First-principles data

## monoclinic Zr2La2O7 (space group C2/m), +1.5% isotropic strain within the (001) plane
SevenNet-l3i5 (machine-learned potential) results
strain energy per atom: 3.602 meV/atom
average in-plane stress (σxx + σyy)/2 (tensile > 0): 2.049 GPa

## AgZnBi (space group C2/m), +1.2% biaxial strain in the (010) plane
PET-OMat-S (machine-learned potential) results
strain energy per atom: 1.167 meV/atom
average in-plane stress (σxx + σyy)/2 (tensile > 0): 0.647 GPa

## face-centered cubic Ni, +1.5% (110) biaxial strain, out-of-plane dimension fixed
ADP (force field) results
strain energy per atom: 6.380 meV/atom
average in-plane stress (σxx + σyy)/2 (tensile > 0): 6.030 GPa

## AgCu (space group P4/mmm), +1% uniaxial strain along [100]
PET-OMAD-S (machine-learned potential) results
strain energy per atom: 0.319 meV/atom
tension-positive uniaxial stress: 0.554 GPa